DFT results

compound; space group; case; functional; remark; result
conversion of one WCl6(g) with 3 CH3CH(CH3)OH(g) to W(s), releasing 3 CH3C(CH3)O(g) and 6 HCl(g); -; -; optB88-vdW//rev-vdW-DF2; this method missed its lab check, putting depositions too far uphill; "electronic reaction energy ΔE_r 3.76 eV; ΔG_rxn (200 °C, each gas at 1 bar) -0.65 eV; ΔG_rxn (300 °C, each gas at 1 bar) -1.41 eV; ΔG_rxn (400 °C, each gas at 1 bar) -2.17 eV"
MoOF4 + SiHCl3 → MoO(SiCl3)F3 + HF (silylation, gas phase); -; -; transition-state theory with Eckart tunneling on ωB97M-V//ωB97X-D3(BJ) (ωB97X-V for some structures); not checked against measurements; "common logarithm of the limiting high-pressure reaction probability per collision at 100 °C -33.1; common logarithm of the limiting high-pressure reaction probability per collision at 200 °C -27.3; common logarithm of the limiting high-pressure reaction probability per collision at 300 °C -23.4; common logarithm of the limiting high-pressure reaction probability per collision at 400 °C -20.7"
interstitial O near the interface of Al2O3 on Al0.25Ga0.75N(0001); -; 0.9 Å into the amorphous Al2O3 from interface 1, the Ga face, (0001), of Al0.25Ga0.75N against Al2O3, bonded to 3 Al at charge +1, bonded to 3 Al at charge -2; r2SCAN; "one site in one model; the defect moves or rebonds away from this site; its depth differs with its charge; the same calculation in HSE06 missed its lab check"; effective U for charge state 0 0.98 eV
Cu; Fm-3m; substitutional-interstitial V-O pair (V on the Cu site), separated by 1.80 Å, 4 host atoms adjacent to both, 5 Cu around O, 108-site supercell; r2SCAN; not checked against measurements; E_b (positive if bound) 1.037 eV
β-phase Si3N4(0001) at coverages of 6.0 NH2 nm⁻² and 6.0 NH nm⁻²; -; "reaction N-SiHCl2* + H → N-SiCl2* + H2 (hydrogen abstraction by a radical; following N-H* + SiHCl3 → N-SiHCl2* + HCl; the grafted Si is bonded to one NH of the surface), lateral cell size 1.50 nm²"; HSE06-D3(BJ)//r²SCAN+rVV10; "not checked against measurements; no other adsorption site was searched"; initial-state adsorption energy ΔE_ads (negative if energetically favourable) 0.00 eV
Ge(110) with one H on each top Ge atom; -; etch step (*Ge)(*GeH)2GeI + I2(g) → (*Ge)(*GeH)GeI2 + *GeHI (I2 breaking the Ge-Ge chain bond), A = 1.36 nm² per surface cell; HSE06-D3(BJ)//r²SCAN+rVV10; not checked against measurements; ΔE_rxn (separated reactants → product, most favourable site found) 0.70 eV
Mo(CO)6 adsorbed on aminated monoclinic HfO2(001), with 3.8 bridging NH2 and 3.8 bridging OH per nm²; -; coverage 0.95 per nm², intact; r²SCAN+rVV10; the surface is metastable, as it has a lower form; "adsorbate charge state from Bader charge analysis (net charge, electron gain negative) -0.03 e; vacuum energy level shift on adsorption -0.12 eV"
melt-quenched amorphous InGaZnO4 (quench rate 3 K/ps); -; O atom (bonded to 1 In, 1 Ga and 2 Zn at 1.80 to 2.16 Å), quenched, defect-free, sample ID 6; HSE06 on r²SCAN geometries; "such values missed their lab check; a learned potential made the glass"; ¹⁷O quadrupolar coupling constant C_Q -2.40 MHz
MoSi2; I4/mmm; Mo_Si–V_Si defect complex; r2SCAN; "not checked against measurements; a lower path may exist; uses lower magnetic states in which it wasn't relaxed"; "migration volume along c 3.8 Å3; harmonic TST attempt frequency (Vineyard) for hops along c 52 THz; absolute value of the imaginary vibrational frequency at the transition state for the jump along the c axis 2.9 THz"
W on Ga's site near the interface of amorphous HfO2 on amorphous InGa3Zn2O8; -; 0.9 Å into the amorphous InGa3Zn2O8 from interface 2, at a site bonded to 4 O; HSE06; "one site in one model; a charge may be bound only by the small cell"; effective U for charge state 0 0.93 eV
a-InGaO (In:Ga = 1:1); -; O atom (bonded to 1 In and 2 Ga at 1.89 to 2.10 Å), quenched, defect-free, sample ID 6; r2SCAN; "such values missed their lab check; a learned potential made the glass"; "¹⁷O quadrupolar coupling constant C_Q 5.94 MHz; quadrupolar asymmetry parameter η_Q 0.71"
bare GeO2(110) in the rutile structure; -; ordered monolayer of the thiol C18H38S (R-SH → RS* + H*, R = octadecyl, H* on a surface anion); BEEF-vdW on rev-vdW-DF2 geometries; "this kind of calculation missed its lab check; sensitive to the slab's thickness; at one density or more, not every molecule is bonded to the surface; at one density or more, protons moved, so the layer isn't quite the equation's product"; packing density with the lowest energy per molecule among 2.8, 3.74 and 4.2 2.80 molecules/nm²
formation of [Rh(C6H5N3)(H2O)5]³⁺ from [Rh(H2O)6]³⁺ and C6H5N3 in water with loss of H2O; -; ligand, in any protonation state: benzotriazole; r²SCAN-D4/SMD//B3LYP-D4 with no outer waters; "the same calculation in ωB97M-V/SMD missed its lab check; the method's mean absolute error on like measurements is 10.1 log units"; log₁₀ K_bind (25 °C) 8.4
alpha-quartz SiO2; -; K interstitial defect adjacent to a substitutional Mg impurity at the Si site, charge 0, spin 1/2, about C1 symmetry, nucleus: Si with 4 O at 1.60 to 1.63 Å, 1.63 Å from the atom with the most spin; r²SCAN on HSE06 geometries; HSE06, which gave the structure, may spread the hole too far; Voronoi atomic spin population ρ -0.005 electrons
ZrHfO4; P-1; substitutional Pt impurity at the Zr site, ordered phase of the alloy; DD-RSH-CAM; "spin-orbit coupling matters here, and is left out; less sure for a partly filled d or f shell; the carriers may be the host's own; a charge may not be stable"; "ε(+/2+) − E_v 1.15 eV; E_c − ε(+/2+) 5.38 eV"
4H-SiC; -; substitutional vanadium impurity at the Si site adjacent to a substitutional P impurity at the Si site, 4H polytype, charge +1, spin 1/2, on the quasi-cubic site of Si and the quasi-cubic site of Si, about C1 symmetry, nucleus: Si with 4 C at 1.88 to 1.90 Å, 3.13 Å from the atom with the most spin, mean of 2 alike; r²SCAN on HSE06 geometries; the isotropic part lacks core polarization; "²⁹Si a_iso -25.3 MHz; axial component b of the ²⁹Si hyperfine tensor (A∥ = a + 2b) -1.27 MHz"